Ba2SiTe2Se2 [#11], at a temperature of 600 K by r²SCAN+rVV10 => frequency at 50% cumulative lattice thermal conductivity 28 cm^-1, frequency at 90% cumulative lattice thermal conductivity 90 cm^-1